First-principles data

compound	space group	case	method	remark	result
tetragonal Pb3Zr2O7	I4/mmm	-	PBEsol	-	direction-averaged hole mass mh (harmonic mean) 0.526 m0
tetragonal Bi4Sn	I4/mmm	-	PBE	-	density 10.14 g/cc; average nearest-neighbour interatomic distance 3.364 Å; unit cell dimension a 4.224 Å; length of lattice vector c 17.53 Å; mean distance d_avg of the 8 nearest atoms from the Sn site 3.413 Å
orthorhombic AlB7P8	Pmm2	-	GFN1-xTB (tight binding)	-	V/N 16.8 Å^3/atom
cubic ordered Al0.75In0.25As	P-43m	uniaxial [110] strain of -1%	PBE	doubtful	mean electronic dielectric constant ε∞ 10.75; n∞ (orientational average) 3.279
monoclinic CdSn2GeO4	Cm	pressure: 2 GPa	rev-vdW-DF2	-	calculated band gap 0.65 eV
rhombohedral InGa3AlAs5	R3m	-	GFN1-xTB (tight binding)	-	V/N 23.8 Å^3/atom
NbTaSi4	F222	-	SCAN	doubtful: it includes the strain energy of another functional's geometry	formation energy -0.43 eV atom⁻¹
monoclinic PtNi3Ge4	Pm	under biaxial strain of +1.5% in the (100) plane	PBEsol	-	near-Fermi-level density of states (DOS, window half-width ≈ 0.2 eV) 0.352 states/eV per atom; average in-plane normal stress (+ tensile, − compressive) 2.776 GPa